First-principles data

compound; space group; system; functional; remark; result
tetragonal Sr2AgZn; P4/mmm; (110) surface, 10.9 Å thin film; DFT-HSE06; -; computed bandgap energy 0.0 eV
rhombohedral Co3Ni; R-3m; (11-20) surface, 6.1 Å thin film; MEAM (force field); -; surface energy σ 2.0 J/m²
orthorhombic ordered Mg0.5Zn0.5S; Pmn21; (100) surface, 11.7 Å thin film; HSE03; -; computed direct gap E_g,dir 3.826 eV
cubic Cr4SnSe8; F-43m; neutral Va_Cr, 26-atom cell, chemical potentials of the pure elements; DFT (LDA); doubtful: it includes the strain energy of another functional's geometry; defect formation enthalpy ΔH_f 2.0 eV
monoclinic Y2Cr2CSi2; C2/m; (100) surface, 12.8 Å thin film; optPBE-vdW; -; "electronic density of states near the Fermi level (within about 0.2 eV) 0.712 states/eV per atom; spin polarization ratio near the Fermi energy 4.14 %; maximum local spin moment 3.089 μ_B"
CdHgZn2Sn4Sb8; C2; -; SOGGA; -; electronic density of states near the Fermi level (within about 0.4 eV) 0.194 states/eV per atom
triclinic H4AlInCl10; P1; -; rev-vdW-DF2; -; formation energy per atom -1.0 eV/atom
monoclinic Ba2Mg2ScBi4; C2/m; (001) surface, 7.2 Å thin film; DFT-HSE06; doubtful; electronic density of states near the Fermi level (within about 0.2 eV) 0.425 states/eV per atom
monoclinic NiPd7B4; Cm; -; DFT-r2SCAN; doubtful: the cell and its end members may not have kept one structure; Pd2B–Ni2B mixing energy (Pnnm endmembers as reference) 38.73 meV/atom
tetragonal Pt3Cu2; P4/m; -; AM05; -; electronic density of states near the Fermi level (within about 0.4 eV) 0.955 states/eV per atom
scheelite-type BaWO4; I41/a; Ru_W, site fraction 1/4; DD-RSH-CAM; doubtful; computed maximum gap around the Fermi energy 5.166 eV
orthorhombic Ca2MgPAs; Cmc21; (010) surface, 7.9 Å thin film; DFT-HSE06; -; computed direct gap E_g,dir 1.652 eV